1. amorphous In-Ga-Zn oxide (In:Ga:Zn = 2:1:2), O atom (neighbours Ga at 1.86 Å (which has 4 O), Zn at 1.94 Å (3 O), Zn at 2.05 Å (4 O), Zn at 2.06 Å (4 O); 2.91 Å from the defect) at an O vacancy (charge +1; the missing O was bonded to 2 In and 2 Zn; nearest metals Zn at 1.8 Å, Zn at 1.9 Å, In at 2.2 Å, In at 2.6 Å and Ga at 3.3 Å): r²SCAN (remark: not checked against measurements; a learned potential made the glass; it may ionize in a larger cell; this form is never the stable one in HSE06) A_iso(¹⁷O) -60.8 MHz, ¹⁷O HFC tensor principal value of least magnitude -52.0 MHz, intermediate-magnitude principal value of the ¹⁷O hyperfine tensor -52.0 MHz, principal ¹⁷O hyperfine coupling constant of largest magnitude -78.5 MHz
2. amorphous mixed oxide of indium, gallium and zinc in the atomic proportions 3:1:1, O atom (neighbours Zn at 1.94 Å (which has 4 O), Zn at 2.00 Å (4 O), In at 2.11 Å (4 O); 3.22 Å from the defect) at an O vacancy (charge +1; the missing O was bonded to 2 In and 2 Zn; nearest metals Zn at 1.7 Å, In at 2.1 Å, Zn at 2.3 Å, In at 2.4 Å and In at 3.8 Å): HSE06 on r2SCAN geometries (remark: not checked against measurements; a learned potential made the glass; it may ionize in a larger cell; this form is never the stable one in HSE06) A_iso(¹⁷O) -77.0 MHz, ¹⁷O HFC tensor principal value of least magnitude -59.0 MHz, intermediate-magnitude principal value of the ¹⁷O hyperfine tensor -60.0 MHz, principal ¹⁷O hyperfine coupling constant of largest magnitude -111 MHz
3. low-density amorphous InGaZnO4 (5.53 g/cm³), O atom (neighbours Ga at 1.83 Å (which has 3 O), In at 2.18 Å (5 O), In at 2.19 Å (5 O); 2.8 Å from the defect) at an O vacancy holding one H (charge 0; as H on metal; the missing O was bonded to 1 In and 2 Ga; nearest metals Ga at 1.6 Å, In at 2.1 Å, Ga at 2.4 Å, In at 3.5 Å and Zn at 3.5 Å): r²SCAN (remark: not checked against measurements; a learned potential made the glass; this form is never the stable one in HSE06) A_iso(¹⁷O) -82.0 MHz, ¹⁷O HFC tensor principal value of least magnitude -54.0 MHz, intermediate-magnitude principal value of the ¹⁷O hyperfine tensor -54.0 MHz, principal ¹⁷O hyperfine coupling constant of largest magnitude -139 MHz
4. amorphous mixed oxide of indium, gallium and zinc in the atomic proportions 1:1:2, O atom (neighbours Ga at 1.86 Å (which has 4 O), In at 2.10 Å (5 O), In at 2.11 Å (4 O); 3.51 Å from the defect) at an O vacancy (charge +1; the missing O was bonded to 1 In, 1 Ga and 2 Zn; nearest metals Zn at 1.8 Å, In at 2.0 Å, Zn at 2.3 Å, Ga at 2.5 Å and Zn at 3.2 Å): HSE06 on r2SCAN geometries (remark: not checked against measurements; a learned potential made the glass; it may ionize in a larger cell; this form is never the stable one in HSE06) A_iso(¹⁷O) -74.9 MHz, ¹⁷O HFC tensor principal value of least magnitude -65.6 MHz, intermediate-magnitude principal value of the ¹⁷O hyperfine tensor -65.9 MHz, principal ¹⁷O hyperfine coupling constant of largest magnitude -93.3 MHz
5. amorphous In-Zn mixed oxide with a molar In-to-Zn ratio of 2:1, O atom (neighbours Zn at 1.97 Å (which has 4 O), Zn at 2.03 Å (5 O), In at 2.16 Å (6 O), In at 2.17 Å (6 O); 2.36 Å from the defect) at interstitial H (charge 0; as H on metal; nearest metals Zn at 1.8 Å, Zn at 1.9 Å, Zn at 2.4 Å, In at 2.6 Å and In at 2.9 Å): LAK on r2SCAN geometries (remark: a learned potential made the glass; the structure isn't a minimum in HSE06; this form is never the stable one in HSE06) A_iso(¹⁷O) -25.7 MHz, ¹⁷O HFC tensor principal value of least magnitude -12.5 MHz, intermediate-magnitude principal value of the ¹⁷O hyperfine tensor -12.6 MHz, principal ¹⁷O hyperfine coupling constant of largest magnitude -51.8 MHz
6. amorphous mixed oxide of indium, gallium and zinc in the atomic proportions 5:1:6, O atom (neighbours Zn at 1.95 Å (which has 4 O), In at 2.10 Å (4 O), In at 2.14 Å (5 O); 2.85 Å from the defect) at an O vacancy (charge +1; the missing O was bonded to 3 In and 1 Zn; nearest metals Zn at 1.8 Å, In at 2.3 Å, In at 2.5 Å, In at 2.8 Å and In at 2.9 Å): LAK on r2SCAN geometries (remark: not checked against measurements; a learned potential made the glass; it may ionize in a larger cell; this form is never the stable one in HSE06) A_iso(¹⁷O) -64.1 MHz, ¹⁷O HFC tensor principal value of least magnitude -53.0 MHz, intermediate-magnitude principal value of the ¹⁷O hyperfine tensor -53.1 MHz, principal ¹⁷O hyperfine coupling constant of largest magnitude -86.1 MHz
7. amorphous mixed oxide of indium, gallium and zinc in the atomic proportions 1:3:6, O atom (neighbours Zn at 1.86 Å (which has 3 O), Zn at 1.88 Å (3 O), Zn at 1.97 Å (4 O); 2.98 Å from the defect) at an O vacancy (charge +1; the missing O was bonded to 4 Zn; nearest metals Zn at 1.9 Å, Zn at 2.0 Å, Zn at 2.3 Å, Zn at 2.5 Å and Zn at 2.6 Å): LAK on r2SCAN geometries (remark: not checked against measurements; a learned potential made the glass; it may ionize in a larger cell; this form is never the stable one in HSE06) A_iso(¹⁷O) -59.7 MHz, ¹⁷O HFC tensor principal value of least magnitude -53.5 MHz, intermediate-magnitude principal value of the ¹⁷O hyperfine tensor -54.1 MHz, principal ¹⁷O hyperfine coupling constant of largest magnitude -71.5 MHz
8. amorphous Ga-Zn oxide (Ga:Zn = 5:1), O atom (neighbours Ga at 1.85 Å (which has 3 O), Ga at 1.85 Å (4 O), Zn at 1.94 Å (3 O); 2.44 Å from the defect) at an O vacancy (charge +1; the missing O was bonded to 3 Ga and 1 Zn; nearest metals Ga at 1.6 Å, Zn at 2.2 Å, Ga at 2.5 Å, Ga at 2.5 Å and Ga at 3.2 Å): HSE06 on r2SCAN geometries (remark: not checked against measurements; a learned potential made the glass; this form is never the stable one in HSE06) A_iso(¹⁷O) -82.0 MHz, ¹⁷O HFC tensor principal value of least magnitude -70.0 MHz, intermediate-magnitude principal value of the ¹⁷O hyperfine tensor -71.0 MHz, principal ¹⁷O hyperfine coupling constant of largest magnitude -105 MHz
9. amorphous In-Ga mixed oxide with a molar In-to-Ga ratio of 2:1, O atom (neighbours Ga at 1.93 Å (which has 5 O), In at 2.27 Å (5 O), In at 2.28 Å (7 O), In at 2.34 Å (6 O); H at 1.87 Å; 1.87 Å from the defect) at interstitial H (charge 0; as H on metal; nearest metals In at 2.1 Å, Ga at 2.7 Å, In at 2.8 Å, In at 3.2 Å and Ga at 3.2 Å): LAK on r2SCAN geometries (remark: a learned potential made the glass; the structure isn't a minimum in HSE06; this form is never the stable one in HSE06) A_iso(¹⁷O) -112 MHz, ¹⁷O HFC tensor principal value of least magnitude -70.0 MHz, intermediate-magnitude principal value of the ¹⁷O hyperfine tensor -71.0 MHz, principal ¹⁷O hyperfine coupling constant of largest magnitude -195 MHz
10. amorphous In-Ga-Zn oxide (In:Ga:Zn = 3:1:2), O atom (neighbours Ga at 1.85 Å (which has 4 O), Zn at 1.90 Å (4 O), Zn at 2.00 Å (4 O); 2.37 Å from the defect) at interstitial H (charge 0; as H on metal; nearest metals Zn at 1.9 Å, In at 2.0 Å, Ga at 2.6 Å, In at 2.9 Å and Zn at 3.0 Å): r²SCAN (remark: a learned potential made the glass; the structure isn't a minimum in HSE06; this form is never the stable one in HSE06) A_iso(¹⁷O) -20.5 MHz, ¹⁷O HFC tensor principal value of least magnitude -1.7 MHz, intermediate-magnitude principal value of the ¹⁷O hyperfine tensor -1.8 MHz, principal ¹⁷O hyperfine coupling constant of largest magnitude -57.9 MHz
11. amorphous In-Ga-Zn oxide (In:Ga:Zn = 1:3:2), O atom (neighbours Ga at 1.87 Å (which has 5 O), Zn at 1.96 Å (4 O), In at 2.11 Å (5 O); H at 2.25 Å; 2.25 Å from the defect) at interstitial H (charge 0; as H on metal; nearest metals Zn at 1.9 Å, In at 2.2 Å, Ga at 2.2 Å, Ga at 3.1 Å and Ga at 3.3 Å): r²SCAN (remark: a learned potential made the glass; the structure isn't a minimum in HSE06; this form is never the stable one in HSE06) A_iso(¹⁷O) -35.0 MHz, ¹⁷O HFC tensor principal value of least magnitude -5.0 MHz, intermediate-magnitude principal value of the ¹⁷O hyperfine tensor -6.0 MHz, principal ¹⁷O hyperfine coupling constant of largest magnitude -95.0 MHz
12. amorphous mixed oxide of indium, gallium and zinc in the atomic proportions 10:1:1, O atom (neighbours In at 2.11 Å (which has 4 O), In at 2.14 Å (6 O), In at 2.20 Å (5 O), In at 2.21 Å (6 O); 2.64 Å from the defect) at an O vacancy (charge +1; the missing O was bonded to 4 In; nearest metals In at 2.2 Å, In at 2.2 Å, In at 2.3 Å, In at 2.3 Å and In at 3.4 Å): HSE06 on r2SCAN geometries (remark: not checked against measurements; a learned potential made the glass; it may ionize in a larger cell; this form is never the stable one in HSE06) A_iso(¹⁷O) -70.1 MHz, ¹⁷O HFC tensor principal value of least magnitude -61.7 MHz, intermediate-magnitude principal value of the ¹⁷O hyperfine tensor -62.3 MHz, principal ¹⁷O hyperfine coupling constant of largest magnitude -86.3 MHz
13. amorphous Ga-Zn oxide (Ga:Zn = 1:2), O atom (neighbours Zn at 1.95 Å (which has 4 O), Zn at 1.96 Å (4 O), Zn at 1.97 Å (5 O), Zn at 2.08 Å (5 O); 2.37 Å from the defect) at interstitial H (charge 0; as H on metal; nearest metals Zn at 1.9 Å, Zn at 1.9 Å, Zn at 2.8 Å, Ga at 2.9 Å and Ga at 3.4 Å): HSE06 on r2SCAN geometries (remark: a learned potential made the glass; the structure isn't a minimum in HSE06; this form is never the stable one in HSE06) A_iso(¹⁷O) -51.0 MHz, ¹⁷O HFC tensor principal value of least magnitude -20.0 MHz, intermediate-magnitude principal value of the ¹⁷O hyperfine tensor -20.0 MHz, principal ¹⁷O hyperfine coupling constant of largest magnitude -114 MHz
14. amorphous Ga-Zn mixed oxide with a molar Ga-to-Zn ratio of 1:1, O atom (neighbours Ga at 1.86 Å (which has 5 O), Zn at 1.92 Å (4 O), Zn at 1.95 Å (3 O); 5.43 Å from the defect) at an O vacancy holding one H (charge 0; as H on metal; the missing O was bonded to 2 Ga and 2 Zn; nearest metals Zn at 1.9 Å, Zn at 2.0 Å, Ga at 2.4 Å, Ga at 2.4 Å and Zn at 3.1 Å): LAK on r2SCAN geometries (remark: not checked against measurements; a learned potential made the glass; this form is never the stable one in HSE06) A_iso(¹⁷O) -48.6 MHz, ¹⁷O HFC tensor principal value of least magnitude -39.3 MHz, intermediate-magnitude principal value of the ¹⁷O hyperfine tensor -39.5 MHz, principal ¹⁷O hyperfine coupling constant of largest magnitude -66.8 MHz
15. amorphous In-Ga mixed oxide with a molar In-to-Ga ratio of 1:5, O atom (neighbours Ga at 1.87 Å (which has 3 O), Ga at 1.88 Å (5 O), Ga at 1.94 Å (5 O); 3.18 Å from the defect) at an O vacancy (charge +1; the missing O was bonded to 1 In and 3 Ga; nearest metals Ga at 1.9 Å, Ga at 2.2 Å, Ga at 2.3 Å, In at 2.5 Å and Ga at 3.4 Å): r²SCAN (remark: not checked against measurements; a learned potential made the glass; this form is never the stable one in HSE06) A_iso(¹⁷O) -78.6 MHz, ¹⁷O HFC tensor principal value of least magnitude -70.4 MHz, intermediate-magnitude principal value of the ¹⁷O hyperfine tensor -70.8 MHz, principal ¹⁷O hyperfine coupling constant of largest magnitude -94.5 MHz
16. amorphous mixed oxide of indium, gallium and zinc in the atomic proportions 5:1:3, O atom (neighbours Zn at 1.91 Å (which has 4 O), In at 2.06 Å (3 O), In at 2.16 Å (6 O), Zn at 2.21 Å (5 O); 3.43 Å from the defect) at an O vacancy holding one H (charge 0; as H on metal; the missing O was bonded to 2 In, 1 Ga and 1 Zn; nearest metals Ga at 2.0 Å, In at 2.1 Å, In at 2.2 Å, Zn at 2.4 Å and In at 3.4 Å): HSE06 on r2SCAN geometries (remark: not checked against measurements; a learned potential made the glass; this form is never the stable one in HSE06) A_iso(¹⁷O) -25.4 MHz, ¹⁷O HFC tensor principal value of least magnitude -15.2 MHz, intermediate-magnitude principal value of the ¹⁷O hyperfine tensor -15.5 MHz, principal ¹⁷O hyperfine coupling constant of largest magnitude -45.5 MHz
17. amorphous Ga-Zn mixed oxide with a molar Ga-to-Zn ratio of 1:5, O atom (neighbours Ga at 1.85 Å (which has 3 O), Zn at 2.01 Å (4 O), Zn at 2.06 Å (4 O), Zn at 2.08 Å (4 O); 2.84 Å from the defect) at an O vacancy (charge +1; the missing O was bonded to 2 Ga and 1 Zn; nearest metals Ga at 1.6 Å, Ga at 1.9 Å, Zn at 2.2 Å, Zn at 3.0 Å and Zn at 3.4 Å): LAK on r2SCAN geometries (remark: not checked against measurements; a learned potential made the glass; the structure isn't a minimum in HSE06; this form is never the stable one in HSE06) A_iso(¹⁷O) -30.2 MHz, ¹⁷O HFC tensor principal value of least magnitude -20.5 MHz, intermediate-magnitude principal value of the ¹⁷O hyperfine tensor -20.6 MHz, principal ¹⁷O hyperfine coupling constant of largest magnitude -49.5 MHz
18. amorphous mixed oxide of indium, gallium and zinc in the atomic proportions 4:1:1, O atom (neighbours Ga at 1.88 Å (which has 5 O), In at 2.09 Å (4 O), In at 2.11 Å (6 O); 3.06 Å from the defect) at an O vacancy (charge +1; the missing O was bonded to 3 In and 1 Zn; nearest metals In at 2.2 Å, In at 2.3 Å, Zn at 2.6 Å, In at 2.6 Å and Ga at 3.3 Å): HSE06 on r2SCAN geometries (remark: not checked against measurements; a learned potential made the glass; it may ionize in a larger cell; this form is never the stable one in HSE06) A_iso(¹⁷O) -54.4 MHz, ¹⁷O HFC tensor principal value of least magnitude -46.8 MHz, intermediate-magnitude principal value of the ¹⁷O hyperfine tensor -47.2 MHz, principal ¹⁷O hyperfine coupling constant of largest magnitude -69.1 MHz
19. amorphous mixed oxide of indium, gallium and zinc in the atomic proportions 2:3:1, O atom (neighbours Ga at 1.84 Å (which has 3 O), Ga at 1.87 Å (5 O), In at 2.10 Å (6 O); 3.12 Å from the defect) at an O vacancy (charge +1; the missing O was bonded to 1 In and 2 Ga; nearest metals Ga at 1.8 Å, Ga at 2.0 Å, In at 2.3 Å, Ga at 3.4 Å and Zn at 3.6 Å): LAK on r2SCAN geometries (remark: not checked against measurements; a learned potential made the glass; this form is never the stable one in HSE06) A_iso(¹⁷O) -47.7 MHz, ¹⁷O HFC tensor principal value of least magnitude -39.5 MHz, intermediate-magnitude principal value of the ¹⁷O hyperfine tensor -39.8 MHz, principal ¹⁷O hyperfine coupling constant of largest magnitude -63.9 MHz
20. amorphous mixed oxide of indium, gallium and zinc in the atomic proportions 1:4:1, O atom (neighbours Ga at 1.87 Å (which has 4 O), Ga at 1.87 Å (4 O), Ga at 2.00 Å (4 O); 4.96 Å from the defect) at an O vacancy holding one H (charge 0; as H on metal; the missing O was bonded to 1 In, 2 Ga and 1 Zn; nearest metals Ga at 1.8 Å, Zn at 2.1 Å, In at 2.3 Å, Ga at 2.5 Å and Ga at 3.5 Å): HSE06 on r2SCAN geometries (remark: not checked against measurements; a learned potential made the glass; it may ionize in a larger cell; this form is never the stable one in HSE06) A_iso(¹⁷O) -140 MHz, ¹⁷O HFC tensor principal value of least magnitude -132 MHz, intermediate-magnitude principal value of the ¹⁷O hyperfine tensor -133 MHz, principal ¹⁷O hyperfine coupling constant of largest magnitude -154 MHz
21. amorphous In-Zn mixed oxide with a molar In-to-Zn ratio of 1:5, O atom (neighbours In at 2.11 Å (which has 4 O), Zn at 2.12 Å (5 O), In at 2.16 Å (6 O), Zn at 2.19 Å (4 O); 2.54 Å from the defect) at an O vacancy (charge +1; the missing O was bonded to 3 In; nearest metals In at 1.9 Å, In at 2.2 Å, In at 2.9 Å, Zn at 3.1 Å and Zn at 3.2 Å): LAK on r2SCAN geometries (remark: not checked against measurements; a learned potential made the glass; it may ionize in a larger cell; this form is never the stable one in HSE06) A_iso(¹⁷O) -54.5 MHz, ¹⁷O HFC tensor principal value of least magnitude -42.8 MHz, intermediate-magnitude principal value of the ¹⁷O hyperfine tensor -43.7 MHz, principal ¹⁷O hyperfine coupling constant of largest magnitude -76.9 MHz
22. amorphous In-Zn mixed oxide with a molar In-to-Zn ratio of 1:2, O atom (neighbours Zn at 1.97 Å (which has 4 O), Zn at 2.03 Å (5 O), In at 2.18 Å (5 O), In at 2.26 Å (6 O); 2.44 Å from the defect) at interstitial H (charge 0; as H on metal; nearest metals Zn at 1.7 Å, Zn at 1.8 Å, In at 2.3 Å, In at 2.7 Å and Zn at 3.5 Å): r²SCAN (remark: a learned potential made the glass; this form is never the stable one in HSE06) A_iso(¹⁷O) -27.0 MHz, ¹⁷O HFC tensor principal value of least magnitude -13.7 MHz, intermediate-magnitude principal value of the ¹⁷O hyperfine tensor -13.7 MHz, principal ¹⁷O hyperfine coupling constant of largest magnitude -53.5 MHz